DFT results

Q: What does r²SCAN give for KCaGd2Y3O5Cl6 [Cm]?
A: The volume is 23.2 Å³ per atom.

Q: What does r²SCAN give for InRhF6 [R-3]?
A: The volume is 13.1 Å³ per atom.

Q: What does HSE06 give for hexagonal La2O3 [P-3m1]?
A: The calculated least direct gap is 5.42 eV and the calculated band gap with spin-orbit coupling is 5.27 eV.
In experiments on it, the band gap is 6.0 eV (indirect, approximate). In experiments on La2O3 (C-form, Ia-3), the optical gap is 5.6 eV (film, onset of strong absorption, UV absorption edge).

Q: What does r2SCAN+rVV10 give for Bi2GeSe5 [P2_1/c]?
A: The density is 6.20 g/cm³, the energy above competing phases is 8 meV/atom and the cohesive energy is 3.21 eV/atom.

Q: What does r²SCAN give for Nb2VMn6 [Cm] (remark: the magnetic order is undecided)?
A: The net moment is 0.00 μB per atom.

Q: What does r²SCAN give for the (1 0 5) facet of Sr2FeTi2N5 [Immm]?
A: The surface energy is 1.10 J/m².

Q: What does r²SCAN give for ZrNb3Fe4Sb4 [P-43m]?
A: The bulk modulus is 154 GPa.

Q: What does r²SCAN give for YV5Co3 [P-3m1]?
A: The volume is 13.8 Å³ per atom.

Task: estimate the r²SCAN result for Cs2K2LiInSn3 [P1].
Answer: energy of formation -0.34 eV per atom

Q: What does r2SCAN+U give for NiMnCr2O6 [R3]?
A: The bulk modulus is 223 GPa.

Task: estimate the r2SCAN+rVV10 result for BiSnGeO5 [P21].
Answer: calculated band gap 3.01 eV

Task: estimate the r²SCAN result for the (0 2 3) facet of MnTc3O8 [C2/m].
Answer: work function 5.49 eV